Calculated properties

## an extra Ir atom in hydrogenated amorphous carbon (a-C:H) with 36% H, charge -1, Fermi level at mid-gap, mean over cells' lowest sites
HSE06 on r²SCAN geometries results
remark: not checked against measurements; the glass is a bond-switching model
solution energy relative to a free Ir atom: -4.16 eV

## zirconium nitride in Fm$\bar{3}$m, S$_{i}$, kick-out configuration with S on the N site, in equilibrium with 1 bar H$_2$S and 1 bar H$_2$, provided no compound precipitates
r²SCAN+rVV10 on rescaled r²SCAN geometries results
remark: not checked against measurements; the lowest interstitial has a host atom off its site, which may take a high barrier to reach; in the undisturbed crystal it would dissolve less, bind to vacancies much more strongly and perhaps move faster; the small cell strains the interstitial, raising its energy
log₁₀ c$_{eq}$ (dissolved S atoms per host atom, T = 100 °C): -70.9
log₁₀ c$_{eq}$ (dissolved S atoms per host atom, T = 400 °C): -40.2
log₁₀ c$_{eq}$ (dissolved S atoms per host atom, T = 800 °C): -25.8

## a shorted capacitor of polar (Pca21) Hf0.5Zr0.5O2 (111) between Rh(111) electrodes, 10 cation planes thick, ordered alloy, fcc Rh strained to fit the film, abrupt single-domain model, polarization counted from cubic fluorite, planes counted from the interface that the polarization points away from
r²SCAN+rVV10 results
remark: not checked against measurements
average Bader charge of the cations in cation plane 1: 2.59 e
average Bader charge of the cations in cation plane 2: 2.67 e
average Bader charge of the cations in cation plane 3: 2.67 e
average Bader charge of the cations in cation plane 4: 2.67 e
average Bader charge of the cations in cation plane 5: 2.67 e
average Bader charge of the cations in cation plane 6: 2.67 e

## surface reaction AlH(CH$_3$)$_2$_ad → Al(CH$_3$)$_2$_ad + H_ad on Al-terminated Al$_3$Ti(110) in the presence of 6.4 coadsorbed I per nm², cell cross-section 1.4 nm^2
rev-vdW-DF2 results
remark: this method missed its lab check on clean surfaces' barriers; the layer has a lower arrangement that the search missed; the barrier may be far too high, as the path may not begin at the reactant's lowest pose; counts from the reactant's rearranged layer; the top may be too high, as its layer is in a higher form than the reactant's; any barrier to entering the layer is left out
saddle-point energy with respect to the gaseous reactant: -0.62 eV

## amorphous In-Ga oxide (In:Ga = 2:1), O atom (bonded to 3 In and 1 Ga; 3.31 Å from the defect) at an O vacancy (charge +2; the missing O was bonded to 2 In and 1 Ga; nearest metals In at 2.2 Å, In at 2.2 Å, Ga at 2.9 Å, In at 3.1 Å and Ga at 3.2 Å)
r²SCAN results
remark: not checked against measurements; a learned potential made the glass; without the cell's charged background, about 0.2 eV higher per unit of positive charge; with the core hole its sign may differ
O 1s binding energy shift in the initial-state approximation, relative to the O mean in the pristine film: 0.17 eV
initial-state oxygen 1s core-electron binding energy minus that of the same atom without the defect: 0.11 eV

## the reaction N2O* → NO* + N* on Ru(0001) precovered with 1.3 hfac per nm², 1.59 nm² cell, hfac: hexafluoroacetylacetonate
harmonic transition-state theory on RPBE//rev-vdW-DF2 results
log10 of the forward rate constant in s⁻¹ at 200 °C: 12.1
log10 of the forward rate constant in s⁻¹ at 300 °C: 12.2
log10 of the forward rate constant in s⁻¹ at 400 °C: 12.3
log10 of the reverse rate constant in s⁻¹ at 300 °C, per site at unit coverages: -8.5
log10 of the reactive sticking coefficient at 300 °C, neglecting site blocking by the layer: -3.4

## HCl adsorbed on Si-terminated IrSi(011) (axes b < a < c) precovered with 5.1 OH per nm², cell cross-section 1.57 nm^2
rev-vdW-DF2 results
d_Cl–H of the adsorbed species: 1.35 angstrom

## one S atom on free-standing monolayer 1H-WS2 with two S vacancies, one in each face and as close as they can be
r²SCAN+rVV10 results
remark: r2SCAN+rVV10 missed the one such barrier measured; bonds of the sheet break open; only between two bound sites, not for getting free; assumes that the spin changes freely; leaving the opening costs more; changing places with one of the sheet's atoms may be far easier
ΔE‡ for passage through the sheet (from the landing site): 3.27 eV

## single tungsten adatom on the (100) surface of copper whose outermost layer is 25 at.% tungsten
PBEsol results
remark: a lower site may have been missed; the adatom is metastable, as it's lower once it enters or rearranges the surface; the adatom is partly embedded, or the surface buckles under it; the added element's arrangement is assumed
d$_{min}$(adatom–W) at the lowest-energy adsorption site: 2.26 angstrom
adsorption height at the most stable site, measured from the clean surface's topmost atom: 1.37 angstrom
Bader charge in the most favourable adsorption site: 0.20 e
absolute Hirshfeld spin moment of the adatom at its most stable site: 0.00 μB

## the reaction HfI* → Hf* + I* on Hf/N-terminated HfN(100)
r²SCAN+rVV10//rev-vdW-DF2 results
remark: the same calculation in rev-vdW-DF2 missed its lab check
intrinsic activation energy of the surface step, from the adsorbed reactant: 0.49 eV

## free-standing Hf$_{0.5}$Zr$_{0.5}$O$_2$ slab (parent phase: non-polar orthorhombic Pbcn, orientation: (100), cation layers: 6), indices defined for lattice constants 4.9, 5.7, 5.2 Å, hafnium and zirconium occupying alternate planes, double-sided adsorption with 1 HF per side in a 30 Å² cell
r²SCAN on r²SCAN+rVV10 geometries results
remark: not checked against measurements; sensitive to the arrangement of H
absolute value of the vacuum-level discontinuity across the film: 0.01 eV

## scandium trialuminide in Pm$\bar{3}$m, randomly placed P atoms on Al sites, c = 2.9/100 per lattice site, or 4% relative to Al sites only
PBEsol results
RMS atomic displacement from lattice sites: 0.06 angstrom
largest eigenvalue of the strain tensor relative to the volume-matched perfect crystal, in any cell, accurate to within 2 points: 0.8 %

## amorphous multicomponent oxide with In, Ga and Zn cations in a mole ratio of 2:3:1, O atom (bonded to 3 In and 1 Zn; to 3 In without the defect; 3.51 Å from the defect) at an O vacancy holding one H (charge +1; as H on metal; the missing O was bonded to 2 In and 2 Ga; nearest metals In at 2.1 Å, Ga at 2.2 Å, Ga at 2.4 Å, In at 2.5 Å and Zn at 2.9 Å)
LAK on r²SCAN geometries results
remark: such values missed their lab check; a learned potential made the glass
¹⁷O quadrupole coupling C_Q (eQV_zz/h): 4.49 MHz

## Ga3AlP4 in P-43m, Cr on Al's site, an ordered alloy
r²SCAN results
minimum Cr–P interatomic distance in charge state +1: 2.32 angstrom
off-center displacement of Cr (charge state +1): 0.01 angstrom
minimum Cr–P interatomic distance in charge state 0: 2.35 angstrom
off-center displacement of Cr (charge state 0): 0.10 angstrom
minimum Cr–P interatomic distance in charge state -1: 2.38 angstrom
off-center displacement of Cr (charge state -1): 0.00 angstrom

## wurtzite BeO with Zn on 25% of the cation sites, stress-free, one quasi-random Be36Zn12O48 cell
HSE06 results
remark: not checked against measurements
thickness coupling coefficient kt²: 0.9 %

## bare Mo(110), W atom (in Cl3OW; bonded to O and 3 Cl, and to 2 Mo of the surface) of reacted WOCl4 (split into Cl3OW (on Mo) and Cl (on Mo)), coverage 0.89 per nm²
r²SCAN+rVV10 results
remark: other products may be lower
d_W-O: 1.82 angstrom
shortest W-Cl bond distance: 2.29 angstrom
longest W–Cl bond length: 2.79 angstrom
shortest W(adsorbate)–Mo(surface) bond length: 2.58 angstrom
d$_{max}$(W–Mo) to the surface: 2.63 angstrom
vertical position with respect to the top non-H surface atom prior to adsorption: 2.2 angstrom

## nickel monosilicide in Pnma, dissolved V, rich limits from the elemental reference phases or the onset of spontaneous vacancy formation, neglecting secondary compound phases
RPBE on r²SCAN geometries results
remark: not checked against measurements
Ni-rich equilibrium activation enthalpy of interstitial diffusion, with its most stable site as the zero of energy: 3.32 eV
Si-rich equilibrium activation enthalpy of interstitial diffusion, with its most stable site as the zero of energy: 3.81 eV

## monoclinic zirconia, Ti$_{Zr}$-La$_{Zr}$ pair, charge 0, spin 1/2, about C1 symmetry, nucleus: Zr with 7 O at 2.01 to 2.35 Å, 2.16 Å from the atom with the most spin
DD-PBE0 on HSE06 geometries results
remark: a lower, rearranged state exists; the isotropic part is numerically unsure by about 3 MHz; the isotropic part lacks core polarization
isotropic hyperfine parameter a for zirconium-91: 6.85 MHz

## clean GaSb(110) surface, etch step *GaBr + HBr(g) → *GaBr-Br + H (on 1 Sb), where Br is shared with Ga (HBr splitting its H-Br bond; once the site has reacted with 1 HBr), supercell cross-section 1.58 nm²
transition-state theory on RPBE//r²SCAN+rVV10 results
remark: not checked against measurements; a barrierless path may exist; a higher saddle may lie on the way; the molecule first splits at other atoms; the saddle covers only a later part of the step
common logarithm of the rate in s⁻¹ per empty site for crossing the barrier from the gas at 1 Torr and 250 °C: 0.9
common logarithm of the rate in s⁻¹ per empty site for crossing the barrier from the gas at 1 Torr and 600 °C: 1.7
log10(k/s⁻¹) for barrier crossing from the start of the reaction path at 25 °C: 0.9
log10(k/s⁻¹) for barrier crossing from the start of the reaction path at 250 °C: 6.0
log10(k/s⁻¹) for barrier crossing from the start of the reaction path at 600 °C: 8.6

## an O vacancy near the interface of Al2SiO5 on GaN(0001), 0.8 Å into the amorphous Al2SiO5 from interface 1, the Ga face, (0001), of GaN against Al2SiO5, total charge +2, reaction: H in the O vacancy + H on a nearby anion → the vacancy + H2
HISS results
remark: one path at one site in one model; not checked against measurements
reverse reaction barrier: 0.59 eV

## indium phosphide, In$_{i}$, total spin moment of 0 μB in the +3 charge state and 1 μB in the +2 charge state
HISS results
remark: such barriers missed their lab check, and real ones can be far lower
ΔE$_b$ for electron capture, q = +3 (classical, from potential energy curves along the configuration coordinate): 1.06 eV
Marcus electron-capture barrier, q = +3: 0.60 eV
height of the crossing point above the initial-state minimum in the configuration coordinate diagram, hole capture at q = +2: 0.43 eV
activation barrier for capture of a hole at charge +2, Marcus model: 0.49 eV

## 3C-silicon carbide, Si$_{i}$, total spin moment of 0 μB in the +4 charge state and 1 μB in the +3 charge state
DD-r²SCAN results
remark: such values missed their lab check
Franck–Condon relaxation energy in charge state +4 after a vertical transition from charge state +3: 0.16 eV
mean number of phonons emitted (Huang–Rhys factor) on relaxing in charge state +4 from the charge +3 geometry: 1.9
accepting-mode phonon energy ħΩ for charge state +4, along the +4/+3 configuration coordinate: 71 meV
Franck–Condon relaxation energy in charge state +3 after a vertical transition from charge state +4: 0.14 eV
mean number of phonons emitted (Huang–Rhys factor) on relaxing in charge state +3 from the charge +4 geometry: 1.7
accepting-mode phonon energy ħΩ for charge state +3, along the +4/+3 configuration coordinate: 60 meV

## clean InN(0001) surface with indium adatoms in a (2×2) arrangement, neutral Zn atom on In's site, periodic surface cell, 1.30 nm²
rev-vdW-DF2//r²SCAN+rVV10 results
remark: r2SCAN+rVV10 missed its lab check; its electronic state is in doubt; the polar slab has an unscreened field; the reference's carrier lies at the surface, so it depends on that one's depth
segregation energy from the fifth atomic layer to a threefold top-layer site (negative if favourable): -0.78 eV
energy of segregation to atomic layer 3 from atomic layer 5 (negative values favor segregation): -0.25 eV

## clean (111) surface of Rh, reaction Cu(acac)2 → Cu(acac)* + acac* (dissociative adsorption), periodic surface cell, 0.99 nm²
rev-vdW-DF2//r²SCAN+rVV10 results
remark: r2SCAN+rVV10 missed its lab check on barriers; a higher saddle may lie on the way; crowded by its periodic images; its electronic state is in doubt; r2SCAN+rVV10's magnetism here may be an artefact; the saddle covers only a later part of the step; the saddle covers only part of the step
activation energy of the reverse reaction: 0.64 eV

## substitutional Ru on the Ni site at the Σ7(321)[$\bar{1}$11] symmetric tilt grain boundary in CsCl-type NiAl, areal solute density 1.09 atoms/nm²
PBEsol results
remark: not checked against measurements
segregation energy at the most favourable site relative to the corresponding bulk NiAl site, negative if bound: -0.13 eV

## a-GaZnO (Ga:Zn = 1:2), O atom (bonded to 2 Ga and 1 Zn; to 2 Ga and 2 Zn without the defect; 2.46 Å from the defect) at an O vacancy (charge +2; the missing O was bonded to 2 Ga and 2 Zn; nearest metals Zn at 2.1 Å, Ga at 2.5 Å, Ga at 2.6 Å, Ga at 2.6 Å and Zn at 2.7 Å)
HSE06 on r²SCAN geometries results
remark: such values missed their lab check; a learned potential made the glass
¹⁷O quadrupole coupling C_Q (eQV_zz/h): 5.07 MHz

## hydroxylated α-Al2O3(0001), with 15.3 bridging OH per nm², band of the O-H stretch of hydrogen-bonded OH bonded to two Al (one mode per cell) at the reacting site after the step O-SiMe3* + Al2Me6 → O-Al2Me5* + SiMe4 (earlier: SiMe3(NMe2) binds at O-H and loses NMe2 as HNMe2), 1.4 nm² cell
r²SCAN+rVV10 results
remark: not checked against measurements; the product may have lower forms
IR intensity per cell from the dynamic dipole normal to the surface: 180 km/mol

## a single Ni adatom on Hf(0001)
PBEsol results
adatom–Hf bond length (shortest) at the lowest-barrier diffusion transition state: 2.42 angstrom
adatom height at the transition state of the easiest hop, relative to the clean surface's outermost atom: 1.72 angstrom
magnitude of the Hirshfeld atomic spin population N↑ − N↓ of the adatom at the easiest hop's saddle point: 0.00 μB

## bare monoclinic HfO2(-111), band of the Hf-F stretch of F bonded to Hf and Mo (mixed with the symmetric Mo-F stretch of F bonded to Hf and Mo; the highest in wavenumber of 3 such; one mode per cell) at the reacting site after the step MoF6 → MoF5* + F*, 1.3 nm² cell
rev-vdW-DF2 results
remark: such values missed their lab check in r2SCAN+rVV10; other bonds also changed, which the equation doesn't show; the product may have lower forms
harmonic wavenumber: 498 cm-1

## ZnInGaO4 in R3m, La on Ga's site, ordered model, neutral, 1e20 defects/cm³
HSE06 (partly with r²SCAN force constants) + T-matrix and Boltzmann transport results
remark: the same calculation in r2SCAN missed its lab check; the real, disordered material conducts heat much less well
mean phonon relaxation rate due to defect scattering at 0.5 THz: 0.020 ns⁻¹
mean phonon relaxation rate due to defect scattering at 1.5 THz: 6.0 ns⁻¹

## bixbyite In2O3 in Ia-3, N on O's site next to Si on In's site, charge +4, C1 symmetry
r²SCAN results
remark: the defect has a further local mode, which wasn't calculated
average distance between the defect Si atom and 3 neighboring O atoms: 1.632 angstrom
average distance between the defect N atom and 2 neighboring O atoms: 1.467 angstrom
total spin moment m$_{spin}$: 0 μB

## oxidation of the Ge–Si bond in SiGe (modeled by the cluster GeH(SiH$_3$)(OH)-SiH$_3$) by H$_2$O$_2$ combined with NH$_3$ in aqueous solution, nonconcerted oxidation, 3 additional explicit H₂O, 1 M preformed etchant complex
PBE0-D3(BJ)/SMD//B3LYP-D4 results
remark: this method missed its lab check
free energy of the pre-reaction complex with respect to the isolated reactants at 25 °C: 20.4 kJ/mol
Gibbs energy of activation for TS1 measured from the separated reactants (Si-O formation and H transfer, 25 °C): 51.1 kJ/mol
free energy of the intermediate before bond cleavage with respect to the isolated reactants at 25 °C: 38.7 kJ/mol
Gibbs energy of the second transition state relative to the separated reactants (Ge-O forms, Ge-Si breaks, O-O breaks and 2 H transfers, 25 °C): 59.0 kJ/mol
G$_{rel}$ of the product complex (25 °C, reference: infinitely separated reactants): -407.4 kJ/mol